DFT results

HSE06 on r²SCAN geometries run on amorphous InGaZnO4, In atom (neighbours O at 2.09, 2.17, 2.25, 2.26 and 2.50 Å; nearest metal Zn at 3.22 Å; 2.15 Å from the defect) with the most spin in its sphere at an O vacancy holding one H (charge 0; as H on metal; the missing O was bonded to 2 In, 1 Ga and 1 Zn; nearest metals In at 1.9 Å, In at 2.1 Å, Zn at 2.2 Å, Ga at 3.3 Å and Ga at 3.4 Å) (remark: a learned potential made the glass; it may ionize in a larger cell; this form is never the stable one in HSE06) finished: N_s↑ − N_s↓ in the atom's PAW sphere = 0.136 electrons, p component of the local spin magnetization in the PAW sphere = 0.076 electrons, d component of the site-projected spin magnetisation (PAW sphere) = 0.007 electrons
transition-state theory on ωB97M-V//r²SCAN+rVV10 run on amorphous SiO2 with 4.1 OH per nm², carrying the product of O-H* + Mo(PhEt)2 → O-Mo(PhEt)(PhEt·H)*, reaction Mo(PhEt)(PhEt·H)* + H2 → MoH(PhEt)(PhEt·H)* + H* (with that H on an atom that held the fragment), 1.45 nm² cell, gas at 10 Pa (remark: not checked against measurements; a lower path may exist; a structure isn't fully relaxed; one patch of a glass that a learned potential made; the precursor's own reaction is doubtful; the saddle covers only part of the step; the slab has a lower form) finished: activation energy for reaction out of the adsorbed state from the Arrhenius equation at 250 °C = 1.12 eV, log10 of the surface reaction rate constant relative to the adsorbed state, k in s⁻¹, T = 250 °C = 0.5, log10 of the forward rate per site in s⁻¹ at 250 °C, ignoring the reverse reaction = -7.1
r²SCAN+rVV10 run on Ru (0001), bare, reaction Ru(chd)(CO)3 → Ru(chd)(CO)2* + CO* (Ru(chd)(CO)3 = tricarbonyl(1,3-cyclohexadiene)ruthenium), lateral cell area: 1.01 nm² finished: q_Bader of the reacting C atom at the transition state = 0.70 e
r²SCAN on HSE06 geometries run on baddeleyite-type hafnium(IV) oxide, C_{O} center, charge +1, spin 1/2, on the O site with 3 Hf at a mean 2.08 Å, about C1 symmetry, nucleus: O with 1 C at 1.46 Å and 3 Hf at 2.20 to 2.22 Å, 1.46 Å from the atom with the most spin finished: ¹⁷O quadrupole coupling constant = -7.47 MHz, ∫(ρ↑ − ρ↓) dV over the atom's Voronoi cell = 0.071 electrons